CsTiO6Cl (P312) by DFT-LDA → CBM effective mass 0.77 mₑ